Simulation summary

BEEF-vdW gives a neutral Al-on-Sc antisite in MgSc2Al9 (space group P4/mmm) (48-atom cell, from the pure elements) (remark: doubtful: it includes the strain energy of another functional's geometry) a defect formation energy of 2.18 eV. DFT (r2SCAN) predicts that Fe<sub>2</sub>SiGe<sub>7</sub>As<sub>3</sub>P<sub>5</sub> (space group P1) has an average distance between Ge and its 4 nearest neighbours of 2.394 Å. DFT-PBEsol gives the (1 0 0) surface of Sc<sub>3</sub>Se<sub>2</sub>S (space group Immm) (d<sub>slab</sub> = 3.7 Å) a calculated band gap of 0.00 eV. PET-OMAD-S (machine-learned potential) predicts that Ru<sub>5</sub>Pt<sub>4</sub> (space group I4/mmm) has a c<sub>44</sub> of 178.9 GPa, a Poisson's ratio (Voigt–Reuss–Hill average) of 0.268, a longitudinal sound velocity v<sub>l</sub> (polycrystalline) of 5.498 km/s, a transverse wave speed c<sub>T</sub> in a polycrystalline solid of 3.095 km/s and a θ<sub>D</sub> from elastic constants of 424.9 K. hybrid DFT (HSE06) gives Bi<sub>Se</sub> (site 1 of 2) in BeCdSe<sub>2</sub> (space group Pna2<sub>1</sub>) (sublattice concentration 1/16) a calculated widest band gap in the vicinity of the Fermi level of 1.092 eV, a calculated energy gap between occupied and unoccupied states of 0.754 eV, a total spin moment m<sub>s</sub> of the cell of 1 μ_B and a maximum spin magnetic moment on a single atom of 0.197 μ_B. r²SCAN+rVV10 gives the (0001) surface of Fe<sub>4</sub>Co<sub>3</sub> (space group R-3m) (d<sub>slab</sub> = 11.3 Å) a WF of 4.05 eV. HISS gives neutral Va<sub>Se</sub> (site 2 of 5) in Ga<sub>8</sub>Se<sub>5</sub>S<sub>3</sub> (space group P3m1) (48 atoms per supercell) a calculated widest band gap in the vicinity of the Fermi level of 1.304 eV and a calculated energy gap between occupied and unoccupied states of 1.304 eV. r²SCAN+SOC gives MnPd<sub>3</sub>Al<sub>4</sub> (space group P4/mmm) a mean density of states in a window of roughly ±0.2 eV centred on E<sub>F</sub> of 0.378 states/eV per atom, a maximum spin magnetic moment on a single atom of 2.945 μ_B and a maximum absolute site-resolved orbital moment m<sub>orb</sub> of 0.009 μ_B. r²SCAN+rVV10 predicts that the (0 1 0) surface of CaMnF<sub>6</sub> (space group C2/m) (d<sub>slab</sub> = 8.6 Å) has a magnetic moment per atom of 0.38 μ_B/atom. EAM (force field) predicts that CoAgCu (space group C2/m) has a minimum optical phonon frequency ω<sub>min</sub> at the Γ point (imaginary modes negative) of 85.90 cm^-1. DFT (LDA) predicts that a sheet of ThOPo (space group P4/nmm) (2L) has an electron affinity of 4.68 eV. DFT (r2SCAN) gives a neutral Mg vacancy in BaMg2S3 (space group Immm) (30-atom cell) a total spin moment m<sub>s</sub> of the cell of 1.926 μ_B and a maximum spin magnetic moment on a single atom of 0.316 μ_B.